| compound | symmetry | system | functional | ionisation energy [eV] |
|---|---|---|---|---|
| Cd4SnS5 | I4/mmm | (110) surface, 10.9 Å film | r2SCAN | 4.6 |
| AgLaSe3Sr | P21/m, No. 11 | (100) facet, d_slab = 15.3 Å | PBEsol | 5.2 |